crystal; system; method; remark; gallium-69 hyperfine parameter along the principal axis of weakest coupling [MHz]; intermediate-magnitude principal value of the ⁶⁹Ga hyperfine tensor [MHz]; ⁶⁹Ga A-tensor eigenvalue of largest magnitude [MHz]
hexagonal GaN; nearest-neighbor Li_Ga–Mn_Ga pair, charge 0, spin 1, about Cs symmetry, nucleus: Ga with 4 N at 1.93 to 2.02 Å, 3.19 Å from the atom with the most spin; hybrid DFT (HSE06); the isotropic part lacks core polarization; 22.9; 22.9; 26.7
β-Ga₂O₃; nearest-neighbor Hf_Ga–Zn_Ga pair, charge +1, spin 1/2, on the Ga site with 4 O at a mean 1.84 Å and the Ga site with 6 O at a mean 2.00 Å, about C1 symmetry, nucleus: Ga with 4 O at 1.82 to 1.87 Å, 3.19 Å from the atom with the most spin; hybrid DFT (HSE06); the isotropic part lacks core polarization; -27.6; -29.1; -29.6